Simulation summary

When AlO3Sb [Pm-3m, No. 221] is calculated with revPBE, the νH is 0.251, the longitudinal sound velocity vl (polycrystalline) is 7.302 km s⁻¹, the shear sound speed (polycrystalline) is 4.213 km s⁻¹ and the ΘD (elastic) is 630.0 K.
When lead zirconate titanate 50/50 (Pb2ZrTiO6) [Pmm2, No. 25] is calculated with SevenNet-0 (machine-learned potential), the lowest zone-center optical phonon frequency (negative if imaginary) is -145.9 cm⁻¹.